First-principles data

crystal	method	remark	Kubo-Greenwood resistivity at 300 K [μΩ cm]
non-crystalline Ti₃₀Cu₂₀Ni₂₀Nb₁₅Zr₁₅ (at.%)	r²SCAN	a learned potential made the glass	169